{"compound": "EuRh3B2", "space_group": "P6/mmm, hexagonal", "method": "r²SCAN", "magnetic moment per atom [Bohr magnetons per atom]": 1.16, "experimental value": "EuRh3B2 (phase not stated): saturation moment per atom 0.0933 μB (ground state)"}
{"compound": "Ba8AgIn2", "space_group": "C2/m, monoclinic", "method": "r²SCAN", "magnetic moment per atom [Bohr magnetons per atom]": 0.00}
{"compound": "CoNi2Pt9", "space_group": "P4/mmm, tetragonal", "method": "r²SCAN", "magnetic moment per atom [Bohr magnetons per atom]": 0.55}
{"compound": "Cs8Ga11", "space_group": "R-3c, rhombohedral", "method": "r²SCAN", "magnetic moment per atom [Bohr magnetons per atom]": 0.05}
{"compound": "Sr6Mn5O15", "space_group": "R32, rhombohedral", "method": "r²SCAN+U", "magnetic moment per atom [Bohr magnetons per atom]": 0.00}
{"compound": "Cu2OI", "space_group": "I-42d, tetragonal", "method": "r²SCAN", "magnetic moment per atom [Bohr magnetons per atom]": 0.25}
{"compound": "YSc3Ga2", "space_group": "Pmc21", "method": "r²SCAN", "magnetic moment per atom [Bohr magnetons per atom]": 0.37}
{"compound": "Ni2CoTe4", "space_group": "Imma, orthorhombic", "method": "r²SCAN", "magnetic moment per atom [Bohr magnetons per atom]": 0.00}
{"compound": "Ni3MnSe8", "space_group": "R-3m, rhombohedral", "method": "r²SCAN+rVV10", "magnetic moment per atom [Bohr magnetons per atom]": 0.00}
{"compound": "Gd3Zn11", "space_group": "Immm", "method": "r²SCAN", "magnetic moment per atom [Bohr magnetons per atom]": 1.62}
{"compound": "FeCo4Ni7", "space_group": "P-1, triclinic", "method": "r²SCAN", "magnetic moment per atom [Bohr magnetons per atom]": 1.28}
{"compound": "Mn2O3(OH)", "space_group": "Pmc2_1, orthorhombic", "method": "r²SCAN+U", "magnetic moment per atom [Bohr magnetons per atom]": 0.00}